Calculated properties

the aqueous cleavage of the Si-N bond of Si(SiH3)3-NHSiH3 (a cluster model of silicon-rich nitride) by water, 3 further explicit waters, in pure water, associative path; r²SCAN-D4/SMD//B3LYP-D4 (remark: this method missed its lab check; the change with temperature is unreliable; ωB97M-V's Si-N barriers are far below those from measured etch rates); base-10 logarithm of the per-bond Eyring rate (s⁻¹) in neat water at 80 °C: -2.0; base-10 logarithm of the per-bond Eyring rate (s⁻¹) in neat water at 160 °C: -0.9
aqueous YCl2(H2O)-OY(OH)2(H2O) + H3PO4 reaction (Y–O cleavage, Y2O3 cluster model), 3 further explicit waters, etchant at 1 mol/L, a path on which the metal first binds the new group; r²SCAN-D4/SMD//B3LYP-D4 (remark: this method missed its lab check; the metal has fewer neighbors than in many solids, so may react far more easily than its film; the metal may hold too few waters; ωB97M-V's barriers on metals are below measured ones; forms with a further bridge, which can be much lower, were left out); log10 of the Eyring rate constant per bond (s⁻¹) at 25 °C and 1 M etchant: 5.6
aqueous cleavage of the Si-O bond of Si(CH=CH2)(CH3)2-OSiH3 (a cluster model of a silylated oxide or low-k film) by HF, 3 further explicit waters, etchant at 1 mol/L, associative path; ωB97M-V/C-PCM//B3LYP-D4 (remark: this method missed its lab check; the change with temperature is unreliable); log10 of the Eyring rate constant per bond (s⁻¹) at 80 °C and 1 M etchant: -5.5
aqueous oxidation of the Si-H bond of Si(GeH3)3-H (a SiGe cluster model) by H2O2 with F⁻, 3 further explicit waters, etchant at 1 mol/L, its parts already together, multistep oxidation; PBE0-D3(BJ)/SMD//B3LYP-D4 (remark: this method missed its lab check; the change with temperature is unreliable); log10 of the reaction rate per bond in 1/s from the Eyring equation at 80 °C with the preassociated etchant complex at 1 M: -6.1
oxidation of the Si–Ge bond in the SiGe cluster model Si(GeH3)(OH)2-GeH3 by HO2⁻ in water, 6 further explicit waters, etchant at 1 mol/L, multistep oxidation; PBE0-D3(BJ)/SMD//B3LYP-D4 (remark: this method missed its lab check; the change with temperature is unreliable; ωB97M-V's barriers for Ge and SiGe are far above those from measured etch rates); log10 of the Eyring rate constant per bond (s⁻¹) at 80 °C and 1 M etchant: 5.8
HF attack on Ge(OH)3-F with Ge–F cleavage in water, 3 further explicit waters, etchant at 1 mol/L, associative path; r²SCAN-D4/SMD//B3LYP-D4 (remark: this method missed its lab check; the change with temperature is unreliable); log10 of the Eyring rate constant per bond (s⁻¹) at 80 °C and 1 M etchant: 8.7
aqueous cleavage of the Si-O bond of Si(OH)3-OB(OH)3⁻ (a cluster model of borosilicate glass) by HF with HCl, 3 further explicit waters, etchant at 1 mol/L, its parts already together, associative path; PBE0-D3(BJ)/SMD//B3LYP-D4 (remark: this method missed its lab check; the change with temperature is unreliable); log10 of the reaction rate per bond in 1/s from the Eyring equation at 80 °C with the preassociated etchant complex at 1 M: 5.2
the aqueous cleavage of the Zr-O bond of Zr(OH)F2-OZr(OH)3 (a cluster model of ZrO2) by HCl, 3 further explicit waters, etchant at 1 mol/L, its parts already together, a path on which the metal first binds the new group; ωB97M-V/C-PCM//B3LYP-D4 (remark: this method missed its lab check; the change with temperature is unreliable; the metal has fewer neighbors than in many solids, so may react far more easily than its film; the metal may hold too few waters; ωB97M-V's barriers on metals are below measured ones; forms with a further bridge, which can be much lower, were left out); log10 of the reaction rate per bond in 1/s from the Eyring equation at 80 °C with the preassociated etchant complex at 1 M: 3.7
HF2⁻-induced splitting of SiF3-OSiH3 (SiO2 model cluster) at its Si–O bond under aqueous conditions, 1 further explicit water, etchant at 1 mol/L, associative path; DLPNO-CCSD(T)/CBS//B3LYP-D4 plus ωB97M-V/SMD solvation (remark: this method missed its lab check; the change with temperature is unreliable; with so few waters the barrier may be far off); log10 of the Eyring rate constant per bond (s⁻¹) at 80 °C and 1 M etchant: 7.0
aqueous Al(OH)2(H2O)-PH2 + HBr reaction (Al–P cleavage, AlP cluster model), 3 further explicit waters, etchant at 1 mol/L, its parts already together, a path on which the metal first binds the new group; PBE0-D3(BJ)/SMD//B3LYP-D4 (remark: this method missed its lab check; the change with temperature is unreliable; the metal has fewer neighbors than in many solids, so may react far more easily than its film; the metal may hold too few waters; ωB97M-V's barriers on metals are below measured ones); log10 of the reaction rate per bond in 1/s from the Eyring equation at 80 °C with the preassociated etchant complex at 1 M: 7.4
H2PO4⁻-mediated Si–N bond breaking in the SiH(OH)2-NHSiH3 cluster model of silicon nitride in water, 3 further explicit waters, etchant at 1 mol/L, associative path; ωB97M-V/C-PCM//B3LYP-D4 (remark: this method missed its lab check; the change with temperature is unreliable; ωB97M-V's Si-N barriers are far below those from measured etch rates); log10 of the Eyring rate constant per bond (s⁻¹) at 80 °C and 1 M etchant: 2.5; log10 of the Eyring rate constant per bond (s⁻¹) at 160 °C and 1 M etchant: 2.5
H3O⁺-mediated In–Sb bond hydrolysis in InCl2(H2O)–SbH2 (InSb cluster model) in aqueous solution, 3 further explicit waters, etchant at 1 mol/L, hydrolysis; r²SCAN-D4/SMD//B3LYP-D4 (remark: this method missed its lab check; the metal has fewer neighbors than in many solids, so may react far more easily than its film; the metal may hold too few waters; ωB97M-V's barriers on metals are below measured ones); log10 of the Eyring rate constant per bond (s⁻¹) at 25 °C and 1 M etchant: -4.2
SiH2(SiH3)-H + H2O2 + HCl reaction in water oxidizing the Si-H bond (silicon cluster model), 3 further explicit waters, etchant at 1 mol/L, its parts already together, one-step oxidation; r²SCAN-D4/SMD//B3LYP-D4 (remark: this method missed its lab check; the change with temperature is unreliable); log10 of the reaction rate per bond in 1/s from the Eyring equation at 80 °C with the preassociated etchant complex at 1 M: -1.5
the aqueous cleavage of the Ge-Ge bond of Ge(GeH3)(OH)2-GeH3 (a cluster model of germanium) by HF2⁻, no further explicit waters, etchant at 1 mol/L, associative path; PBE0-D3(BJ)/SMD//B3LYP-D4 (remark: this method missed its lab check; the change with temperature is unreliable; with so few waters the barrier may be far off; ωB97M-V's barriers for Ge and SiGe are far above those from measured etch rates); log10 of the Eyring rate constant per bond (s⁻¹) at 80 °C and 1 M etchant: -3.4
the aqueous cleavage of the Sn-O bond of Sn(OH)3-OIn(OH)2(H2O) (a cluster model of an oxide of In, Ga, Zn or Sn, such as IGZO or ITO) by oxalic acid, 3 further explicit waters, etchant at 1 mol/L, a path on which the metal first binds the new group; PBE0-D3(BJ)/SMD//B3LYP-D4 (remark: this method missed its lab check; the change with temperature is unreliable; the metal has fewer neighbors than in many solids, so may react far more easily than its film; the metal may hold too few waters; ωB97M-V's barriers on metals are below measured ones; forms with a further bridge, which can be much lower, were left out); log10 of the Eyring rate constant per bond (s⁻¹) at 80 °C and 1 M etchant: 2.6
H2O2-induced oxidation in water of the In–As linkage in an In(OH)2(H2O)–AsH2 cluster representing InAs, 2 further explicit waters, etchant at 1 mol/L, multistep oxidation; ωB97M-V/C-PCM//B3LYP-D4 (remark: this method missed its lab check; the change with temperature is unreliable; probably too high, as this functional overestimates saddles with a long O-O bond; the metal has fewer neighbors than in many solids, so may react far more easily than its film; the metal may hold too few waters; ωB97M-V's barriers on metals are below measured ones); log10 of the Eyring rate constant per bond (s⁻¹) at 80 °C and 1 M etchant: -5.1
aqueous cleavage of the Si-H bond of SiH2(NH2)-H (a cluster model of hydrogen-rich nitride or polysilazane) by water, 3 further explicit waters, in pure water, associative path; PBE0-D3(BJ)/SMD//B3LYP-D4 (remark: this method missed its lab check; the change with temperature is unreliable; probably overstates the barrier, as another protonated group would leave first); base-10 logarithm of the per-bond Eyring rate (s⁻¹) in neat water at 80 °C: -0.8; base-10 logarithm of the per-bond Eyring rate (s⁻¹) in neat water at 160 °C: 1.1
Si–O bond cleavage in SiF3-OZr(OH)3 (zirconium silicate cluster model) by HF with H3O⁺ in aqueous solution, 3 further explicit waters, etchant at 1 mol/L, its parts already together, associative path; LC-ωPBE-D3(BJ)/SMD//B3LYP-D4 (remark: this method missed its lab check; the change with temperature is unreliable; the metal has fewer neighbors than in many solids, so may react far more easily than its film; the metal may hold too few waters; forms with a further bridge, which can be much lower, were left out); log10 of the reaction rate per bond in 1/s from the Eyring equation at 80 °C with the preassociated etchant complex at 1 M: 7.0
the aqueous cleavage of the Si-O bond of Si(CF3)(OH)2-OSiH3 (a cluster model of a low-k film or a silane's monolayer) by OH⁻, 3 further explicit waters, etchant at 1 mol/L, associative path; r²SCAN-D4/SMD//B3LYP-D4 (remark: this method missed its lab check; the change with temperature is unreliable); log10 of the Eyring rate constant per bond (s⁻¹) at 80 °C and 1 M etchant: 5.5
HF2⁻-induced splitting of Y(OH)2(H2O)-OY(OH)2(H2O) (Y2O3 model cluster) at its Y–O bond under aqueous conditions, 3 further explicit waters, etchant at 1 mol/L, a path on which the metal first binds the new group; ωB97M-V/C-PCM//B3LYP-D4 (remark: this method missed its lab check; the change with temperature is unreliable; the metal has fewer neighbors than in many solids, so may react far more easily than its film; the metal may hold too few waters; ωB97M-V's barriers on metals are below measured ones; forms with a further bridge, which can be much lower, were left out); log10 of the Eyring rate constant per bond (s⁻¹) at 80 °C and 1 M etchant: 4.0
Zr–N bond breaking by HF2⁻(aq) in the ZrF3-NHZr(OH)3 cluster model of an oxidized Zr nitride surface, 3 further explicit waters, etchant at 1 mol/L, a path on which the metal first binds the new group; ωB97M-V/C-PCM//B3LYP-D4 (remark: this method missed its lab check; the change with temperature is unreliable; the metal has fewer neighbors than in many solids, so may react far more easily than its film; the metal may hold too few waters; ωB97M-V's barriers on metals are below measured ones; forms with a further bridge, which can be much lower, were left out); log10 of the Eyring rate constant per bond (s⁻¹) at 80 °C and 1 M etchant: 4.3
the aqueous cleavage of the B-O bond of B(OH)2-OSi(OH)3 (a cluster model of borosilicate glass) by HF2⁻, 4 further explicit waters, etchant at 1 mol/L, associative path; ωB97M-V/C-PCM//B3LYP-D4 (remark: this method missed its lab check; the change with temperature is unreliable); log10 of the Eyring rate constant per bond (s⁻¹) at 80 °C and 1 M etchant: 5.3
aqueous-phase Zr–O bond breaking by the HF2⁻ anion in zirconium silicate modeled by the Zr(OSiH3)2(OH)-OSiH3 cluster, 3 further explicit waters, etchant at 1 mol/L, a path on which the metal first binds the new group; ωB97M-V/C-PCM//B3LYP-D4 (remark: this method missed its lab check; the change with temperature is unreliable; another path, with a much lower barrier, may be taken instead; the metal has fewer neighbors than in many solids, so may react far more easily than its film; the metal may hold too few waters; ωB97M-V's barriers on metals are below measured ones; forms with a further bridge, which can be much lower, were left out); log10 of the Eyring rate constant per bond (s⁻¹) at 80 °C and 1 M etchant: 2.5
aqueous-phase breaking of the Si-H bond of SiH2(OH)-H by the F⁻ ion, 3 further explicit waters, etchant at 1 mol/L, associative path; DLPNO-CCSD(T)/CBS//B3LYP-D4 plus ωB97M-V/SMD solvation (remark: this method missed its lab check; the change with temperature is unreliable); log10 of the Eyring rate constant per bond (s⁻¹) at 80 °C and 1 M etchant: -2.5